{"compound": "V5W3 intermetallic", "space_group": "Cmmm", "method": "DFT-r2SCAN", "per-atom electron population of the occupied V(3d) states": 3.9, "occupied V 3d band centre relative to EF [eV]": -1.42, "per-atom electron population of the occupied W(5d) states": 5.1, "occupied W 5d band centre relative to EF [eV]": -2.33}
{"compound": "CePmO2I2", "space_group": "P4mm", "method": "r2SCAN+rVV10", "remark": "4f levels left out", "calculated lowest direct bandgap [eV]": 0.61}
{"compound": "calcium lanthanum ruthenium silicide (CaLaRu2Si2)", "space_group": "P4mm", "method": "DFT-r2SCAN", "atomic volume [Å³ per atom]": 20.8}
{"compound": "MgSnTeO6", "space_group": "P-31c", "method": "DFT-r2SCAN", "formation energy [eV per atom]": -1.77}
{"compound": "lithium copper iron oxide (Li4Cu3FeO8)", "space_group": "R-3m", "method": "r2SCAN+U", "formation energy relative to the convex hull [meV atom⁻¹]": 27, "mass density [g/cc]": 4.79}
{"compound": "BaRuZnGa2 intermetallic", "space_group": "P4/mmm", "method": "DFT-r2SCAN", "per-atom electron population of the occupied Ga(4s) states": 1.4, "occupied Ga 4s band centre relative to EF [eV]": -6.25, "per-atom electron population of the occupied Ga(4p) states": 2.3, "occupied Ga 4p band centre relative to EF [eV]": -2.54}
{"compound": "Na3AlSb2", "space_group": "Ibam", "method": "r2SCAN+rVV10", "formation energy relative to the convex hull [meV atom⁻¹]": 0.0, "E_coh per atom [eV per atom]": 2.61, "mass density [g/cc]": 3.41, "formation energy with SOC [eV per atom]": -0.491}
{"compound": "Rb2AuBrF8", "space_group": "Immm", "method": "DFT-r2SCAN", "atomic volume [Å³ per atom]": 17.1}
{"compound": "C42H22N8O2", "space_group": "C2", "method": "r2SCAN+rVV10", "calculated energy gap [eV]": 0.80}
{"compound": "C11H11IN4O", "space_group": "P-1", "method": "r2SCAN+SOC", "spin splitting of the valence band [meV]": 0.00, "VB spin-splitting coefficient α [eV Å]": 0.00, "spin-orbit-induced spin splitting in the conduction band [meV]": 0.00, "spin-splitting parameter α of the conduction band [eV Å]": 0.00}
{"compound": "Mn7Sn(PO4)12", "space_group": "P1", "method": "r2SCAN+U", "magnetic moment per atom [μB per atom]": 0.16}
{"compound": "Cu2GeTe3", "space_group": "Fdd2", "method": "r2SCAN+rVV10", "occupied Te 5s band centre relative to EF [eV]": -12.07, "per-atom electron population of the occupied Te(5p) states": 4.4, "occupied Te 5p band centre relative to EF [eV]": -3.69}
{"compound": "Ta5Mo4Ni", "space_group": "P4/mmm", "method": "DFT-r2SCAN", "average atomic basin volume of tantalum from Bader analysis [Å3]": 15.4, "average atomic basin volume of molybdenum from Bader analysis [Å3]": 17.6, "average atomic basin volume of nickel from Bader analysis [Å3]": 14.9}
{"compound": "calcium zinc germanide (CaZnGe)", "space_group": "P-6m2", "method": "DFT-r2SCAN", "compression modulus [GPa]": 56}
{"compound": "cesium lead cobalt fluoride (Cs2PbCo3F12)", "space_group": "P-1", "method": "r2SCAN+U", "electron effective mass me* at 10° to [1−10] [m₀]": 5.4, "electron effective mass me* at 10° to [110] [m₀]": 16}
{"compound": "manganese gallium sulfide (Mn2Ga2S5)", "space_group": "P-3m1", "method": "r2SCAN+rVV10", "largest magnetic moment from the spin density integrated over an atomic sphere [Bohr magnetons]": 4.26}
{"compound": "silver niobium selenide (AgNb6Se8)", "space_group": "P-3", "method": "DFT-r2SCAN", "nearest-neighbour bond length d(Nb–Se) [Å]": 2.59, "nearest-neighbour bond length d(Ag–Se) [Å]": 3.23}
{"compound": "ScNi2In2 intermetallic", "space_group": "P-3m1", "method": "DFT-r2SCAN", "reflectance at 450 nm [%]": 49, "reflectance at 550 nm [%]": 45, "reflectance at 633 nm [%]": 49, "reflectance at 650 nm [%]": 49}
{"compound": "Y4Au2In5 intermetallic", "space_group": "P2/m", "method": "DFT-r2SCAN", "real part of the dielectric function at 633 nm": -2.0, "imaginary dielectric function ε2(633 nm)": 18}
{"compound": "KMg(NH)(NH2)", "space_group": "Pnma", "method": "GW (G0W0@r2SCAN)", "calculated lowest direct bandgap [eV]": 4.37, "quasiparticle residue at the top of the valence band": 0.77, "spectral weight of the quasiparticle peak at the CBM": 0.84}
{"compound": "FePd13", "space_group": "C2/m", "method": "r2SCAN+SOC", "magnetic anisotropy energy density [MJ/m³]": 0.70, "magnetocrystalline energy [meV per magnetic atom]": 0.92, "μ₀H_K [T]": 4.0, "magnetic hardness parameter κ": 2.13, "theoretical (BH)_max [kJ/m³]": 38, "μ₀M_spin [T]": 0.44}
{"compound": "Tl3Cu2CrF9", "space_group": "C2/m", "method": "r2SCAN+U", "nearest-neighbour bond length d(Cr–F) [Å]": 1.91, "nearest-neighbour bond length d(Cu–F) [Å]": 2.00, "nearest-neighbour bond length d(Tl–F) [Å]": 2.75}
{"compound": "manganese niobium oxide (MnNbO3)", "space_group": "P-1", "method": "GW (G0W0@r2SCAN)", "calculated energy gap [eV]": 1.64}
{"compound": "Bi4O4Se3", "space_group": "Amm2", "method": "DFT-r2SCAN", "band gap pressure coefficient [meV/GPa]": 34.5, "calculated band gap volume deformation potential [eV]": -2.60, "calculated aV (lowest direct gap) [eV]": -2.90, "modulus of hydrostatic compression [GPa]": 75.4}
{"compound": "Sc5CoAu2 intermetallic", "space_group": "Pbam", "method": "DFT-r2SCAN", "CIELAB lightness L*": 76, "redness (a*)": 1, "CIELAB b*": 4, "chroma C*": 4}
{"compound": "Fe2Ni5Ga intermetallic", "space_group": "Fmmm", "method": "DFT-r2SCAN", "ε2^inter(3 eV)": 13, "ε2^inter(5 eV)": 5.7}
{"compound": "SrCa3Mg3 intermetallic", "space_group": "Cmmm", "method": "DFT-r2SCAN", "formation energy [eV per atom]": 0.01}
{"compound": "manganese hafnium selenide (MnHf3Se6)", "space_group": "R-3", "method": "DFT-r2SCAN", "EFG Vzz (Mn) [×10²¹ V/m²]": -4.12, "EFG asymmetry parameter η at the Mn site": 0.07, "Mn quadrupolar coupling constant CQ (absolute value) [MHz]": 32.9, "Mn NQR frequency ν_NQR (highest line) [MHz]": 9.86, "EFG Vzz (Se) [×10²¹ V/m²]": 5.39, "EFG asymmetry parameter η at the Se site": 0.40}
{"compound": "vanadium iron silicide (VFe5Si2)", "space_group": "R-3m", "method": "DFT-r2SCAN", "largest magnetic moment from the spin density integrated over an atomic sphere [Bohr magnetons]": 2.86}
{"compound": "calcium magnesium ruthenium oxide (Ca2MgRuO6)", "space_group": "P21/c", "method": "DFT-r2SCAN", "Mg quadrupolar coupling constant CQ (absolute value) [MHz]": 1.56, "Mg NQR frequency ν_NQR (highest line) [MHz]": 0.425, "EFG Vzz (Ru) [×10²¹ V/m²]": -4.36, "EFG asymmetry parameter η at the Ru site": 0.59, "Ru quadrupolar coupling constant CQ (absolute value) [MHz]": 48.5, "Ru NQR frequency ν_NQR (highest line) [MHz]": 13.7}
{"compound": "mercury indium fluoride (HgIn3F3)", "space_group": "P21/m", "method": "r2SCAN+rVV10", "average interband contribution to Im(ε) in the 800–2500 nm range": 11}
{"compound": "zinc manganese selenide (Zn4MnSe5)", "space_group": "Cm", "method": "DFT-r2SCAN", "me* (DOS) [m₀]": 0.17, "effective DOS Nc (T = 300 K) [per cm³]": 1.8e+18, "gap to the next-higher conduction band in the same spin channel [eV]": 0.78, "hole effective mass mh* [m₀]": 0.90, "hole DOS effective mass [m₀]": 1.4, "NV (300 K) [per cm³]": 4.3e+19}